First-principles data

Formula  Space group  Method  Volume per atom [Å^3/atom]
Ni4IrPt3 intermetallic  C2/m  DFT-r2SCAN  13.0
K2CeO3 (potassium cerium oxide)  C2/m  DFT-r2SCAN  17.5
LiTiPdGa intermetallic  F-43m  DFT-r2SCAN  14.1
BaPdPuSe3 (barium palladium plutonium selenide)  Cmcm  r2SCAN+rVV10  25.8
iron(III) tellurite  Pnma  r2SCAN+U  14.4
C6H8CaN2O8S2  P-1  r2SCAN+rVV10  10.5
K2AgPbF8 (potassium silver lead fluoride)  P-1  DFT-r2SCAN  17.7
lanthanum fluoride molybdate  C2/m  DFT-r2SCAN  18.6
Cs2TeI2Cl4  I4/mmm  r2SCAN+rVV10  35.8
Sr5Pd4 intermetallic  C2/m  DFT-r2SCAN  30.1
CuNiO2 (copper nickel oxide)  P63/mmc  r2SCAN+U  10.5
RbBaF6 (rubidium barium fluoride)  Pm-3  DFT-r2SCAN  16.9
PbMgCo2F8 (lead magnesium cobalt fluoride)  P2/m  r2SCAN+U  13.3
TlBi3V2O10  P1  DFT-r2SCAN  16.2
NaPtPaSe3 (sodium platinum protactinium selenide)  Cmcm  DFT-r2SCAN  23.9
Sr2HgBr6  P21/c  r2SCAN+rVV10  30.3
BaRu2Ga9 intermetallic  P6/mmm  DFT-r2SCAN  19.0
Ca8InN4 (calcium indium nitride)  I4/m  DFT-r2SCAN  21.5
ScZn2Sn2 intermetallic  Cmcm  DFT-r2SCAN  19.7
ZrRhSi (zirconium rhodium silicide)  Pnma  DFT-r2SCAN  16.0
V3Rh4Pt intermetallic  Pmma  DFT-r2SCAN  13.7
YCo2As2  I4/mmm  DFT-r2SCAN  15.7
FeCaSi4O10  P4/ncc  r2SCAN+U  12.9
Ba3Rh2H12  P-3m1  DFT-r2SCAN  13.5